{"compound": "Cu2GaBSe4", "space_group": "Ama2", "method": "PBEsol", "volume [Å³/atom]": 19.1}